Simulation summary

When Ta4AlW5 in P4/mmm is calculated with HSE06, the density of states within about 0.2 eV of the Fermi level is 0.598 states/eV per atom. We ran r2SCAN+D3(BJ) on WMo3S2Se6 in P3m1 and found that its onset of strong absorption (10 per μm) is 1.856 eV, its reflectance at 589 nm is 42.08 %, its refractive index at 589 nm is 4.572, its extinction coefficient at 589 nm is 0.726, its refractive index at 193 nm is 1.553 and its extinction coefficient at 193 nm is 2.381. We ran LAK on H4SnNCl3 in R3 and found that its volume is 20.1 Å³ per atom. We ran mTASK on FeNi2Ga in P4/mmm (under 2.5 GPa pressure) and found that its density of states within about 0.2 eV of the Fermi level is 0.359 states/eV per atom, its mean Fermi velocity is 5.116 10⁵ m/s, its spin polarisation near the Fermi level is -9.42 % and its largest spin moment on one atom is 3.027 μB. When MnRhCoAl in F-43m is calculated with r2SCAN, the elastic constant C12 is 124.6 GPa, the elastic constant C44 is 133.4 GPa, the largest spin moment on one atom is 3.393 μB, the Poisson's ratio (Hill average) is 0.249, the longitudinal speed of sound in a polycrystal is 6.215 km/s and the transverse speed of sound in a polycrystal is 3.592 km/s. When cubic BaSnO3 in Pm-3m (under 2 GPa pressure) is calculated with PBEsol, the bulk modulus is 160 GPa. When BaSnO3 (cubic, Pm-3m) at ambient pressure is measured, the bulk modulus is 146 GPa (ceramic). We ran r2SCAN on LiBi in R-3m and found that its formation energy is -0.37 eV per atom. When Mo4Pt5Pd in P4/mmm is calculated with PET-MAD-S 1.6 (machine-learned potential), the shear modulus (Hill average) is 114.9 GPa, the Young's modulus (Hill average) is 297.3 GPa, the elastic constant C11 is 439.9 GPa, the elastic constant C12 is 106.3 GPa, the elastic constant C13 is 167.0 GPa and the elastic constant C33 is 397.3 GPa. We ran PBEsol on Ba5Mg in P-62m and found that its formation energy is 0.04 eV per atom. We ran PBEsol on CoPd2NiSi4 in Pm (biaxially strained by -2% in the (001) plane) and found that its volume is 12.8 Å³ per atom. When BaRuPtO6 in P-31c is calculated with r2SCAN, the density is 6.460 g/cm³, the mean distance to the nearest neighbour is 2.024 Å, the lattice constant a is 5.278 Å and the lattice constant c is 11.28 Å. When TiCuPd in P6/mmm is calculated with PBEsol, the formation energy is -0.22 eV per atom.